## amorphous SiO2 with 4.1 OH per nm², reaction [C11H19O2]* + Mo(CO)6 → [C11H19O2]Mo(CO)5* + CO at a full inhibitor layer of 2,2,6,6-tetramethyl-3,5-heptanedione (enol) (bound by Hthd + OH* → C11H19O2* + H2O; 1.4 per nm²), 1.45 nm² cell
r2SCAN+rVV10 results
remark: an unconfirmed saddle; one patch of a glass that a learned potential made; the reference layer relaxed to a lower form; the slab has a lower form
reacting Mo-O distance at the transition state: 2.70 Å
reacting Mo-C distance at the transition state: 2.74 Å